Simulation summary

crystal  space group  case  method  copper vacancy migration energy E$_m$ (machine-learning interatomic potential) [eV]
tetragonal KCu$_2$S$_2$  No. 139  ion: Cu, by: vacancy, directions: 1  a learned potential (on structures that it relaxed and DFT didn't)  0.28